Computed values

GGA-PBEsol gives Cu at the (10-12)[1-210] symmetric tilt grain boundary in hcp Ru (one solute atom per 0.69 nm²) (remark: the same calculation in r2SCAN missed its lab check) a segregation energy from a substitutional site in bulk Ru (negative if bound) (most stable site) of -0.60 eV.